When ZnCdMgTe3 (Cm) is calculated with PET-OMat-S (machine-learned potential), the arithmetic mean of the Voigt and Reuss shear moduli is 15.16 GPa, the Young's modulus (Voigt–Reuss–Hill average) is 39.91 GPa, the Poisson's ratio (Voigt–Reuss–Hill average) is 0.316, the aggregate compressional wave velocity VP is 3.411 km s⁻¹, the polycrystalline shear wave velocity is 1.768 km s⁻¹ and the θD from elastic constants is 183.0 K.
When TiSn4Se10 (P-3m1) is calculated with PET-OMAD-S+D3(BJ) (machine-learned potential), the arithmetic mean of the Voigt and Reuss shear moduli is 24.50 GPa, the Young's modulus (Voigt–Reuss–Hill average) is 62.71 GPa, the elastic stiffness constant C11 is 110.6 GPa, the elastic stiffness constant C12 is 34.48 GPa, the elastic stiffness constant C13 is 28.48 GPa and the elastic stiffness constant C33 is 52.67 GPa.
We ran DFT (r2SCAN) on Ga3SiCN3 (Pm) and found that its arithmetic mean of the Voigt and Reuss shear moduli is 130.7 GPa, its Young's modulus (Voigt–Reuss–Hill average) is 322.8 GPa, its Poisson's ratio (Voigt–Reuss–Hill average) is 0.235, its Vickers hardness HV from an empirical formula is 19.73 GPa, its aggregate compressional wave velocity VP is 8.312 km s⁻¹ and its polycrystalline shear wave velocity is 4.891 km s⁻¹.
When Bi2SSe2 (C2/m) is calculated with rVV10, the arithmetic mean of the Voigt and Reuss shear moduli is 22.04 GPa, the Young's modulus (Voigt–Reuss–Hill average) is 55.51 GPa and the Poisson's ratio (Voigt–Reuss–Hill average) is 0.260.
When BiLaCa2O6 (R-3) is calculated with DFT (PBEsol), the arithmetic mean of the Voigt and Reuss shear moduli is 55.79 GPa, the Young's modulus (Voigt–Reuss–Hill average) is 143.4 GPa, the elastic stiffness constant C11 is 208.8 GPa and the elastic stiffness constant C12 is 94.55 GPa.
We ran MACE-MPA-0 (machine-learned potential) on TiVLiSe4 (Cm) and found that its arithmetic mean of the Voigt and Reuss shear moduli is 21.33 GPa, its Young's modulus (Voigt–Reuss–Hill average) is 52.95 GPa, its Poisson's ratio (Voigt–Reuss–Hill average) is 0.241, its aggregate compressional wave velocity VP is 3.584 km s⁻¹, its polycrystalline shear wave velocity is 2.094 km s⁻¹ and its θD from elastic constants is 252.4 K.
We ran MACE-MPA-0 (machine-learned potential) on K2RbAuBr2 (Imm2) and found that its arithmetic mean of the Voigt and Reuss shear moduli is 6.66 GPa, its Young's modulus (Voigt–Reuss–Hill average) is 17.13 GPa, its enthalpy of mixing ΔH_mix from the Immm end members Rb3AuBr2 and K3AuBr2 is 2.027 meV per atom, its Poisson's ratio (Voigt–Reuss–Hill average) is 0.286, its aggregate compressional wave velocity VP is 2.465 km s⁻¹ and its polycrystalline shear wave velocity is 1.349 km s⁻¹.
When Al3Ga5N7P (P3m1) is calculated with SevenNet-0 (machine-learned potential), the arithmetic mean of the Voigt and Reuss shear moduli is 68.90 GPa, the Young's modulus (Voigt–Reuss–Hill average) is 180.1 GPa, the elastic stiffness constant C11 is 249.2 GPa, the elastic stiffness constant C12 is 107.0 GPa, the elastic stiffness constant C13 is 98.45 GPa and the elastic stiffness constant C33 is 296.5 GPa.
We ran PET-OMat-S+D3(BJ) (machine-learned potential) on Mo2WS3Te3 (Cm) and found that its arithmetic mean of the Voigt and Reuss shear moduli is 44.52 GPa, its Young's modulus (Voigt–Reuss–Hill average) is 110.3 GPa and its Poisson's ratio (Voigt–Reuss–Hill average) is 0.239.
When Zn4AgNi (C2/m) is calculated with PET-OMat-S (machine-learned potential), the arithmetic mean of the Voigt and Reuss shear moduli is 24.49 GPa, the Young's modulus (Voigt–Reuss–Hill average) is 67.79 GPa, the Poisson's ratio (Voigt–Reuss–Hill average) is 0.384, the aggregate compressional wave velocity VP is 3.962 km s⁻¹, the polycrystalline shear wave velocity is 1.720 km s⁻¹ and the θD from elastic constants is 238.2 K.
We ran MACE-MPA-0 (machine-learned potential) on Ru3W (I4/mmm) and found that its arithmetic mean of the Voigt and Reuss shear moduli is 164.4 GPa, its Young's modulus (Voigt–Reuss–Hill average) is 420.0 GPa, its elastic stiffness constant C11 is 479.6 GPa, its elastic stiffness constant C12 is 233.4 GPa, its elastic stiffness constant C13 is 231.2 GPa and its elastic stiffness constant C33 is 478.7 GPa.
We ran PET-OMat-S (machine-learned potential) on GaIn2Pt5 (Pbam) and found that its arithmetic mean of the Voigt and Reuss shear moduli is 46.12 GPa, its Young's modulus (Voigt–Reuss–Hill average) is 126.7 GPa, its highest phonon frequency at q = 0 for the cell used in the calculation is 199.4 1/cm, its enthalpy of mixing ΔH_mix from the Pbam end members Pt5Ga3 and Pt5In3 is -5.682 meV per atom, its Poisson's ratio (Voigt–Reuss–Hill average) is 0.374 and its aggregate compressional wave velocity VP is 3.798 km s⁻¹.
We ran DFT (r2SCAN) on HHgOF (Pmn2_1) and found that its arithmetic mean of the Voigt and Reuss shear moduli is 11.34 GPa, its Young's modulus (Voigt–Reuss–Hill average) is 32.50 GPa, its Poisson's ratio (Voigt–Reuss–Hill average) is 0.433, its aggregate compressional wave velocity VP is 3.492 km s⁻¹, its polycrystalline shear wave velocity is 1.202 km s⁻¹ and its θD from elastic constants is 175.3 K.
We ran DFT (PBEsol) on BiAg2SbSe4 (Imma) and found that its arithmetic mean of the Voigt and Reuss shear moduli is 21.23 GPa, its Young's modulus (Voigt–Reuss–Hill average) is 57.75 GPa, its Poisson's ratio (Voigt–Reuss–Hill average) is 0.360, its aggregate compressional wave velocity VP is 3.559 km s⁻¹, its polycrystalline shear wave velocity is 1.664 km s⁻¹ and its θD from elastic constants is 195.2 K.
When AtBr3 (Cmc2_1) is calculated with HSE06+D3(BJ) (remark: doubtful: it relaxed to a cell whose proportions differ from the given one's by over 8%), the arithmetic mean of the Voigt and Reuss shear moduli is 4.15 GPa, the Young's modulus (Voigt–Reuss–Hill average) is 10.98 GPa and the Poisson's ratio (Voigt–Reuss–Hill average) is 0.322.
When Pt14NbHf (Cmmm) is calculated with PET-MAD-S 1.6 (machine-learned potential), the arithmetic mean of the Voigt and Reuss shear moduli is 82.49 GPa, the Young's modulus (Voigt–Reuss–Hill average) is 219.9 GPa, the highest phonon frequency at q = 0 for the cell used in the calculation is 192.4 1/cm, the enthalpy of mixing ΔH_mix from the I4/mmm end members HfPt7 and NbPt7 is -2.789 meV per atom, the Poisson's ratio (Voigt–Reuss–Hill average) is 0.333 and the aggregate compressional wave velocity VP is 4.059 km s⁻¹.
When Hg8Cd2Se3STe6 (Pm) is calculated with Stillinger-Weber (force field), the arithmetic mean of the Voigt and Reuss shear moduli is 17.20 GPa, the Young's modulus (Voigt–Reuss–Hill average) is 45.97 GPa, the highest phonon frequency at q = 0 for the cell used in the calculation is 315.1 1/cm, the enthalpy of mixing ΔH_mix from the R3m end members CdHg4Se2Te3 and CdHg4S2Te3 is 0.075 meV per atom, the Poisson's ratio (Voigt–Reuss–Hill average) is 0.337 and the aggregate compressional wave velocity VP is 3.020 km s⁻¹.
We ran SevenNet-0 (machine-learned potential) on Sn4Sb2Te5Se3 (P1) (remark: doubtful: it relaxed to a cell whose proportions differ from the given one's by over 8%) and found that its arithmetic mean of the Voigt and Reuss shear moduli is 5.69 GPa, its Young's modulus (Voigt–Reuss–Hill average) is 15.37 GPa, its highest phonon frequency at q = 0 for the cell used in the calculation is 150.6 1/cm, its enthalpy of mixing ΔH_mix from the Fdd2 end members Sn2SbSe4 and Sn2SbTe4 is 6.766 meV per atom, its Poisson's ratio (Voigt–Reuss–Hill average) is 0.350 and its aggregate compressional wave velocity VP is 2.111 km s⁻¹.
When CoRh4 (R-3m) is calculated with MACE-MPA-0 (machine-learned potential), the arithmetic mean of the Voigt and Reuss shear moduli is 135.9 GPa, the Young's modulus (Voigt–Reuss–Hill average) is 347.8 GPa, the elastic stiffness constant C11 is 477.4 GPa, the elastic stiffness constant C12 is 179.7 GPa, the elastic stiffness constant C13 is 146.6 GPa and the elastic stiffness constant C33 is 470.1 GPa.
When NiCo2Fe6Mn6 (Cm) is calculated with MEAM (force field), the arithmetic mean of the Voigt and Reuss shear moduli is 50.45 GPa, the Young's modulus (Voigt–Reuss–Hill average) is 137.2 GPa, the highest phonon frequency at q = 0 for the cell used in the calculation is 260.7 1/cm, the enthalpy of mixing ΔH_mix from the R3m end members Mn2Fe2Ni and Mn2Fe2Co is -0.169 meV per atom, the Poisson's ratio (Voigt–Reuss–Hill average) is 0.360 and the aggregate compressional wave velocity VP is 5.421 km s⁻¹.
We ran PET-OMat-S (machine-learned potential) on Sc6GeSe2S3 (C2/m) and found that its arithmetic mean of the Voigt and Reuss shear moduli is 48.24 GPa, its Young's modulus (Voigt–Reuss–Hill average) is 121.6 GPa, its Poisson's ratio (Voigt–Reuss–Hill average) is 0.260, its aggregate compressional wave velocity VP is 5.896 km s⁻¹, its polycrystalline shear wave velocity is 3.357 km s⁻¹ and its θD from elastic constants is 414.3 K.
When MnCoPtGa (F-43m) is calculated with PET-OMat-S (machine-learned potential), the arithmetic mean of the Voigt and Reuss shear moduli is 57.44 GPa, the Young's modulus (Voigt–Reuss–Hill average) is 154.4 GPa, the elastic stiffness constant C11 is 196.9 GPa, the elastic stiffness constant C12 is 149.6 GPa, the elastic stiffness constant C44 is 102.5 GPa and the Poisson's ratio (Voigt–Reuss–Hill average) is 0.344.
When TiTaFeCo (F-43m) is calculated with EAM (force field), the arithmetic mean of the Voigt and Reuss shear moduli is 44.15 GPa, the Young's modulus (Voigt–Reuss–Hill average) is 121.4 GPa, the elastic stiffness constant C11 is 180.2 GPa, the elastic stiffness constant C12 is 152.4 GPa, the elastic stiffness constant C44 is 90.86 GPa and the Poisson's ratio (Voigt–Reuss–Hill average) is 0.375.
When SnTeS (P4_2mc) is calculated with DFT (LDA), the arithmetic mean of the Voigt and Reuss shear moduli is 8.66 GPa, the Young's modulus (Voigt–Reuss–Hill average) is 23.90 GPa and the Poisson's ratio (Voigt–Reuss–Hill average) is 0.380.
When YScIrNi (F-43m) is calculated with MACE-MPA-0 (machine-learned potential), the arithmetic mean of the Voigt and Reuss shear moduli is 38.80 GPa, the Young's modulus (Voigt–Reuss–Hill average) is 104.7 GPa, the elastic stiffness constant C11 is 172.2 GPa, the elastic stiffness constant C12 is 86.94 GPa, the elastic stiffness constant C44 is 36.44 GPa and the Poisson's ratio (Voigt–Reuss–Hill average) is 0.349.
We ran PET-OMat-S (machine-learned potential) on ordered FeSi0.75Ge1.25 (C2) and found that its arithmetic mean of the Voigt and Reuss shear moduli is 60.82 GPa, its Young's modulus (Voigt–Reuss–Hill average) is 156.7 GPa, its highest phonon frequency at q = 0 for the cell used in the calculation is 435.2 1/cm, its enthalpy of mixing ΔH_mix from the P42/mnm end members FeGe2 and FeSi2 is 15.33 meV per atom, its Poisson's ratio (Voigt–Reuss–Hill average) is 0.288 and its aggregate compressional wave velocity VP is 5.968 km s⁻¹.
When Ti4Zr3HfGe4 (Amm2) is calculated with PET-OMat-S (machine-learned potential), the arithmetic mean of the Voigt and Reuss shear moduli is 60.33 GPa, the Young's modulus (Voigt–Reuss–Hill average) is 155.6 GPa, the highest phonon frequency at q = 0 for the cell used in the calculation is 304.2 1/cm, the enthalpy of mixing ΔH_mix from the I4/mmm end members HfTiGe and ZrTiGe is 0.738 meV per atom, the Poisson's ratio (Voigt–Reuss–Hill average) is 0.289 and the aggregate compressional wave velocity VP is 5.332 km s⁻¹.
We ran PET-OMat-S (machine-learned potential) on Pd4Rh (R-3m) and found that its arithmetic mean of the Voigt and Reuss shear moduli is 52.27 GPa, its Young's modulus (Voigt–Reuss–Hill average) is 142.1 GPa, its elastic stiffness constant C11 is 259.0 GPa, its elastic stiffness constant C12 is 132.1 GPa, its elastic stiffness constant C13 is 115.7 GPa and its elastic stiffness constant C33 is 265.4 GPa.
We ran DFT (PBEsol) on TiSrF6 (Fm-3m) and found that its arithmetic mean of the Voigt and Reuss shear moduli is 19.97 GPa, its Young's modulus (Voigt–Reuss–Hill average) is 53.19 GPa, its elastic stiffness constant C11 is 137.7 GPa, its elastic stiffness constant C12 is 10.18 GPa and its elastic stiffness constant C44 is 6.69 GPa.
We ran MACE-MPA-0 (machine-learned potential) on Ru4TiSi3 (Pmmm) and found that its arithmetic mean of the Voigt and Reuss shear moduli is 130.7 GPa, its Young's modulus (Voigt–Reuss–Hill average) is 340.6 GPa, its Poisson's ratio (Voigt–Reuss–Hill average) is 0.303, its aggregate compressional wave velocity VP is 7.332 km s⁻¹, its polycrystalline shear wave velocity is 3.898 km s⁻¹ and its θD from elastic constants is 552.3 K.
We ran PET-MAD-S 1.6 (machine-learned potential) on Cd2SnGeP4 (I-4) and found that its arithmetic mean of the Voigt and Reuss shear moduli is 30.91 GPa, its Young's modulus (Voigt–Reuss–Hill average) is 80.16 GPa, its elastic stiffness constant C11 is 94.53 GPa, its elastic stiffness constant C12 is 52.60 GPa, its elastic stiffness constant C13 is 53.02 GPa and its elastic stiffness constant C33 is 86.16 GPa.
We ran DFT (r2SCAN) on Sn2SiGeO8 (I-4m2) and found that its arithmetic mean of the Voigt and Reuss shear moduli is 88.91 GPa, its Young's modulus (Voigt–Reuss–Hill average) is 234.3 GPa, its elastic stiffness constant C11 is 379.6 GPa, its elastic stiffness constant C12 is 81.41 GPa, its elastic stiffness constant C13 is 146.1 GPa and its elastic stiffness constant C33 is 444.5 GPa.